Calculated properties

Task: estimate the r²SCAN+rVV10 result for the (212) surface of CaB3O3(OH)5·H2O (P-1) (ending in H over OH (out of BO3H3), CaOH2 (out of CaBO3H2), half a plane of O, H, half a plane of O, BO2 (out of CaBO3H2), BO, BO3H3, 2 H, BO2H2 (out of BO3H3), BO, CaBO3H2, 2 O and H, from the bulk band edges).
Answer: electron affinity 0.00 eV

Q: What does HSE06 give for a substitutional niobium impurity at the hafnium site (NbHf) in monoclinic Hf3 N2 O3 (No. 8) (Wyck. 2a, frac. coords. 0.73 0 0.88) (remark: further charges may be stable)?
A: The transition level ε(+/0) measured from the VBM is 3.17 eV, the transition level ε(+/0) measured down from the CBM is 1.38 eV, the transition level ε(0/−) measured from the VBM is 3.52 eV, the transition level ε(0/−) measured down from the CBM is 1.03 eV, the transition level ε(−/3−) measured from the VBM is 4.20 eV and the transition level ε(−/3−) measured down from the CBM is 0.34 eV.

Task: estimate the r²SCAN+rVV10 result for the monoclinic As5 La6 Se1 (10-1) surface (No. 12) (top layer As5 La6 Se1, then As5 La6 Se1).
Answer: γ_surf 0.78 J/m²

Q: What does r2SCAN give for the (010) surface of Ti3Sn (Cmcm) (ending in Sn over Ti)?
A: The half the trace of the surface stress tensor (tensile positive) is 1.1 N/m.

Task: estimate the HSE06 result for Si on La's site next to a vacancy of La in hexagonal La2O3 (P-3m1) (remark: the host may rearrange around Si_La–v_La(-4); Si_La–v_La(-4) may not be converged; Si_La–v_La can rearrange into a lower defect).
Answer: transition level ε(2−/4−) measured from the VBM 4.87 eV and transition level ε(2−/4−) measured down from the CBM 0.43 eV

Task: estimate the r²SCAN+rVV10 with HSE06 band edges result for a Ce substitutional on Bi in tetradymite (Bi2Te2S) (R-3m, No. 166) (at the allowed chemical potentials that minimize its formation energy) (remark: further charges may be stable).
Answer: formation energy at the VBM for charge state +1 0.84 eV and formation energy at the VBM for charge state 0 0.96 eV

Task: estimate the r²SCAN+rVV10 with HSE06 band edges result for a substitutional lithium impurity at the zinc site (LiZn) in tetragonal Br2 Zn1 (No. 142) (remark: further charges may be stable).
Answer: N_unpaired (q = 0) 1 and N_unpaired (q = -1) 0.00

Q: What does r2SCAN give for the monoclinic As3 Ge1 Zn2 (001) surface (No. 9) (top layer Zn2Ge, then 3 As and, on the other side, top layer 3 As, then Zn2Ge)?
A: The average surface formation energy is 0.42 J/m² and the mean direction-averaged surface stress (tensile positive) is -0.2 N/m.

Q: What does r2SCAN give for the rocksalt CsF (210) surface (top layer CsF, then CsF, from the bulk band edges)?
A: The valence band maximum below the vacuum level is 5.77 eV.

Q: What does r2SCAN give for the (110) surface of InGa7O12 (P-1) (ending in 3 O over InGa3O5, from the bulk band edges)?
A: The electron affinity is 4.27 eV.

Task: estimate the r2SCAN result for the (10-14) surface plane of dolomite (CaMg(CO3)2) (top layer O, then O and CaMgC2O2).
Answer: γ_surf 0.56 J/m²

Q: What does r2SCAN give for the hexagonal Ba1 Cu2 Pd3 (10-10) surface (No. 191) (top layer a half-occupied layer of BaPd, then Cu)?
A: The γ_surf is 1.21 J/m².